DFT results

At the PBE+D3(BJ) level, Cl4 Cu1 In1 (P2/m) shows a ⟨dNN⟩ (Cl site, 3-fold coordination) of 2.553 angstrom.